First-principles data

wurtzite GaN with 8.33% Ca and 8.33% Zr on the cation sublattice ((0001) layer biaxially strained by 0%, one Ga₄₀Ca₄Zr₄N₄₈ quasirandom cell, no configurational averaging) was studied in r2SCAN+rVV10, where its average Bader charge of N equals -1.69 e.